{"compound": "rhombohedral Ti5W3C4", "space_group": "R3m", "system": "biaxial ε_∥ = +0.5%, (0001) plane", "method": "PET-MAD-S 1.6 (machine-learned potential)", "volume [Å³/atom]": 13}